LAK on r2SCAN geometries run on amorphous Ga-Zn-O with Ga:Zn = 1:1, O atom (bonded to 1 Ga and 2 Zn at 1.78 to 1.96 Å), quenched structure 4, no defects (remark: such values missed their lab check; a learned potential made the glass) finished: ¹⁷O quadrupole coupling C_Q (eQV_zz/h) = 4.07 MHz
r2SCAN+rVV10 run on ZrN(100) slab, initially bare, with F surface coverage of 19.1 atoms per square nanometre, lateral cell area of 0.84 nm² (remark: a rebuilt layer, which a real surface needn't reach; the slab may be too thin) finished: no. of broken back bonds (whole cell) = 17
optB88-vdW//rev-vdW-DF2 run on reaction Pt(CH3)2(Cp)* → Pt(CH3)(Cp)* + CH3* on Pt(111) (remark: this method puts whole depositions too far uphill; an adsorbate's ring lies on the surface, and has nearly left its metal) finished: energy of reaction with all species adsorbed separately = -0.24 eV
DFT (PBEsol) run on Co (Fm3̄m, #225), type-B ledge (close-packed, with a triangular microfacet as its riser) on the (111)-oriented surface, obtained from the unreconstructed stepped (331) surface with single-layer steps and 5.0 Å terraces (remark: the same calculation in r2SCAN+rVV10 missed its lab check) finished: step formation energy E_step per unit cell along the step = 469 meV, ledge energy per unit length = 191.4 meV/Å
r2SCAN meta-GGA run on CdSe (cadmium selenide) (P6₃mc, #186), WZ, [21̄1̄0] tension, other σij = 0 finished: energy relative to the unstrained structure at 1% tensile strain = 0.4 meV atom⁻¹, energy relative to the unstrained structure at 2.5% tensile strain = 2.3 meV atom⁻¹, energy relative to the unstrained structure at 5% tensile strain = 8.8 meV atom⁻¹, energy relative to the unstrained structure at 7.5% tensile strain = 18.9 meV atom⁻¹, energy relative to the unstrained structure at 10% tensile strain = 32.0 meV atom⁻¹, energy relative to the unstrained structure at 12.5% tensile strain = 47.3 meV atom⁻¹
spin-polarized r2SCAN+rVV10 on geometries relaxed without spin run on polar o-phase (Pca21) Hf₀.₅Zr₀.₅O₂(001) with RuAl(110) top and bottom contacts shorted together, 8 cation layers, ordered alloy, CsCl-structure RuAl lattice-matched to the film, abrupt monodomain, P measured from cubic fluorite, top interface with an extra 1/2 F per outermost cation, polarization directed away from the top interface (remark: not checked against measurements; includes any change in the interface's reconstruction) finished: energy change from the stoichiometric interface (relative to F2 at 0 K, uncorrected) = -3.85 eV per F added
DFT (PBEsol) run on TiSi2 (Fddd), randomly placed Cl atoms on Si sites, 11.9 per 100 lattice sites, or 18% of the Si sites finished: ρ = 4.10 g/cm³, volume dilatation referred to a perfect lattice of as many sites (uncertain by no less than 0.5 percentage points) = 4.6 %
rev-vdW-DF2 on r2SCAN+rVV10 geometries run on amorphous CaMgSi2O6, one N2 molecule (remark: not checked against measurements; a learned potential made the glass) finished: E_sol (most stable site, vs. free gas, < 0 if bound, median of 5 cells) = 0.68 eV
harmonic transition-state theory on r2SCAN+rVV10//rev-vdW-DF2 run on the reaction MoO2(CH3)I* → MoO2I* + CH3* on Mo(111) (remark: the same calculation in rev-vdW-DF2 missed its lab check on barriers) finished: log10 of the forward rate coefficient in s⁻¹ at 200 °C = 12.5, log10 of the forward rate coefficient in s⁻¹ at 300 °C = 12.6, log10 of the forward rate coefficient in s⁻¹ at 400 °C = 12.6
HSE06 on r2SCAN geometries run on amorphous Ga-Zn-O with Ga:Zn = 1:2, O atom (bonded to 1 Ga and 2 Zn; 3.46 Å from the defect) at interstitial H (charge +1; as a hydroxyl; nearest metals Ga at 2.5 Å, Zn at 2.6 Å, Zn at 2.7 Å, Ga at 2.8 Å and Zn at 3.0 Å) (remark: such values missed their lab check; a learned potential made the glass; includes a lasting rearrangement of the glass; the sign means little, as η is near 1) finished: ¹⁷O quadrupole coupling C_Q (eQV_zz/h) = 5.33 MHz
LAK on r2SCAN geometries run on amorphous mixed oxide of indium, gallium and zinc in the atomic proportions 1:4:1, Ga atom (bonded to 4 O; 2.33 Å from the defect) at an O vacancy holding two H (charge +2; as one H on metal and a hydroxyl; the missing O was bonded to 2 Ga and 1 Zn; nearest metals Ga at 1.9 Å, Ga at 2.2 Å, Zn at 2.6 Å, Ga at 3.0 Å and Ga at 3.6 Å) (remark: such values missed their lab check; a learned potential made the glass; the sign means little, as η is near 1) finished: ⁷¹Ga quadrupolar coupling constant C_Q = 21.3 MHz
HSE06 hybrid DFT run on interstitial O₂ molecule in a-InGaZnO of composition In:Ga:Zn = 5:1:6, next to a void, where at charge 0 it settles as molecular O₂ in the triplet state, one O lacking metal bonds and the other forming a 2.32 Å bond to Zn (remark: a learned potential made the glass; not checked against measurements, and a related check on crystals missed; one site in one model; includes a lasting rearrangement of the glass) finished: transition level ε(−/2−) measured down from the CBM = 0.39 eV
DFT (PBEsol) run on Ge(100)-p(2×2) (clean, buckled dimers), band of the C-H stretch of CH3 bonded to N (the 2nd highest in wavenumber of 3 such; 2 modes per cell) at the reacting site after the step Hf(NMe2)4 → Hf(NMe2)3* + NMe2*, lateral cell size 1.3 nm² (remark: not checked against measurements; another conformer than in r2SCAN+rVV10; the product may have lower forms) finished: infrared intensity per cell for polarization perpendicular to the surface = 2.6 km/mol
TASK on r2SCAN geometries run on AlSb (F-43m) with Cd on 3.12% of the Al sites (5.4×10²⁰ cm⁻³), periodic array of neutral dopants, at the undoped r2SCAN+rVV10 lattice, no spin-orbit coupling (remark: the same calculation in HSE06 missed its lab check) finished: computed doped-minus-undoped band gap difference using the host-like band edges = -0.072 eV
r2SCAN+rVV10 run on (Sr, Hf)-codoped w-AlN with Sr on 12.5% and Hf on 12.5% of cation sites, stress-free, single Al₃₆Sr₆Hf₆N₄₈ special quasirandom structure, collective polarization reversal through the hexagonal-BN-like intermediate (remark: not checked against measurements) finished: ΔEsw (switching barrier) = 237.5 meV per formula unit, relative energy of the reversed state (initial state = 0, dopants not redistributed) = -15.2 meV per formula unit, spontaneous polarization Ps (half the switched charge along c) = 118.2 μC/cm2
r2SCAN ΔSCF on r2SCAN+rVV10 geometries run on bare α-Al2O3(0001), F atom (in F4W; bonded to W; one of 2 alike) of the adsorbed product of the step WF5* → WF4* + F* (earlier: WF6 dissociates at its bond to F), coverage 0.73 per nm² (remark: not checked against measurements; the product may have lower forms) finished: ΔBE_initial(F 1s) vs. F bonded to W in WF₆(g) = -1.58 eV